Ta2O5 [Pmmn]
functional: DFT-PBE
remark: doubtful: it includes the strain energy of another functional's geometry
ΔE relative to Pmm2: -44.36 meV per atom

Pb$_2$ZrTiO$_6$ [R3m, #160]
functional: MACE-MPA-0+D3(BJ) (machine-learned potential)
ΔE relative to Pmm2: -1.84 meV per atom